Calculated properties

Formula, Symmetry, Theory, Remark, Result
HfAuAl, "F-43m, cubic", HSE, -, calculated largest energy gap near the Fermi level 0.932 eV; calculated gap between the highest occupied and lowest unoccupied levels 0.932 eV
Mg6Ga2N, "Fm-3m, cubic", DFT-LDA, doubtful: it includes the strain energy of another functional's geometry, ΔE_f -0.35 eV atom⁻¹